DFT results

* L12 LaTl3 [Pm-3m], (111) surface, 11.1 Å film: PBEsol work function φ 3.52 eV
* RuSc, slab cut parallel to the (110) plane, approx. thickness 9 Å, Zr instead of the outermost Sc: PBE+SOC work function φ 4.17 eV